Calculated properties

We ran RS-DDH on Mn substituting for Au (site 2 of 2) in TlAu3O6 (space group C2/m) (1 in 9) and found that its calculated largest gap near E$_F$ is 2.044 eV, its calculated HOMO-LUMO gap is 2.044 eV, its net μ$_{spin}$ per cell is 4 Bohr magnetons and its maximum site-projected spin moment is 3.388 Bohr magnetons.

When LaZrSbO6 (space group P312) is calculated with DFT (PBEsol) (remark: without LO-TO splitting), the highest Γ-point phonon frequency is 635 1/cm.

When C$_3$Mg$_2$ (space group C2/m, No. 12) is calculated with r2SCAN+D3(BJ), the calculated lowest direct bandgap is 2.668 eV.

We ran DFT (PBEsol) on LaNSeSr (space group Pca2$_1$, No. 29) and found that its ΔE$_f$ is -1.62 eV/atom.

We ran r2SCAN meta-GGA on the (010) BaIn$_5$Rh$_2$ surface (space group Immm, No. 71) (7.8 Å slab) and found that its calculated E$_{gap}$ is 0.00 eV.

When the (11$\bar{2}$0) BiGaO$_6$Te surface (space group P312, No. 149) (7.8 Å slab) is calculated with HSE06 hybrid DFT, the surface formation energy is 1.08 J/m².

When ZnIn2SnO6 (space group R3) is calculated with DFT-LDA, the calculated largest gap near E$_F$ is 1.214 eV and the calculated HOMO-LUMO gap is 1.214 eV.

When GeLi$_2$RaSeTe$_3$ (space group Cm, No. 8) is calculated with r2SCAN meta-GGA, the average electron effective mass is 0.36 mₑ.